formula, symmetry, case, method, remark, result
In5Ga3TeSe7, P3m1, "Hg_In (site 5 of 5), 1 in 15", r2SCAN+rVV10, -, computed E_gap (HOMO-LUMO) 0.000 eV
Mg2Cd2S3Te, P3m1, "Sb_Te, 1 in 4", r2SCAN, "doubtful: the moment doesn't fit the electron count, so bands are partly filled on this k-mesh", computed E_gap (HOMO-LUMO) 0.000 eV
Cu2ZnSnS4, I-42m, "Mn substituting for Cu, 1 in 8", LDA, "doubtful: the moment doesn't fit the electron count, so bands are partly filled on this k-mesh", computed E_gap (HOMO-LUMO) 0.000 eV
SrAl2O4, Ama2, "N_O (site 1 of 3), 12.5% N", r2SCAN+D3(BJ), -, computed E_gap (HOMO-LUMO) 1.331 eV
Ti3Ni4Ge2Si2, C2/m, "Zn substituting for Ni, 1 in 12", HSE06, -, computed E_gap (HOMO-LUMO) 0.000 eV
WMo2VTe8, P3m1, -, rVV10, "doubtful: the moment doesn't fit the electron count, so bands are partly filled on this k-mesh", computed E_gap (HOMO-LUMO) 0.000 eV
chalcopyrite CuInSe2, I-42d, "As_Se, 1 in 16", r2SCAN, -, computed E_gap (HOMO-LUMO) 0.000 eV
epsilon-InSe, P-6m2, "Mo substituting for In (site 2 of 2), 1 in 16", PBEsol, "doubtful: the moment doesn't fit the electron count, so bands are partly filled on this k-mesh", computed E_gap (HOMO-LUMO) 0.000 eV
Sr3Bi2, R-3, -, HSE06, -, computed E_gap (HOMO-LUMO) 0.126 eV
AgInGeSe4, I-4, "neutral In vacancy, 35-atom cell", TPSSh, -, computed E_gap (HOMO-LUMO) 0.895 eV; cell spin magnetic moment 1 Bohr magnetons; largest atomic spin magnetic moment 0.271 Bohr magnetons
Fr2NaTlCl6, Fm-3m, "Br_Cl, 16.7% Br", r2SCAN+rVV10, -, computed E_gap (HOMO-LUMO) 2.030 eV
LiCaUF8, I-4, "He_i^0, 33-atom cell", HSE06, -, computed E_gap (HOMO-LUMO) 3.439 eV; cell spin magnetic moment 3 Bohr magnetons; largest atomic spin magnetic moment 0.863 Bohr magnetons
NaCaCrH6, F-43m, "v_Ca^0, 36-atom cell", vdW-DF, -, computed E_gap (HOMO-LUMO) 0.000 eV
Mo2SSe2Te, -, "P_Se (site 2 of 2) in a sheet, 1 in 12", HISS, -, computed E_gap (HOMO-LUMO) 0.911 eV; cell spin magnetic moment 1 Bohr magnetons; largest atomic spin magnetic moment 0.262 Bohr magnetons
MgPb2SnTe4, P2/m, "Sb_Pb (site 1 of 2), 1 in 8", r2SCAN+rVV10, -, computed E_gap (HOMO-LUMO) 0.000 eV
InRhF6, R-3, "Mn substituting for Rh, 1 in 4", HSE06, -, computed E_gap (HOMO-LUMO) 2.726 eV; largest atomic spin magnetic moment 3.742 Bohr magnetons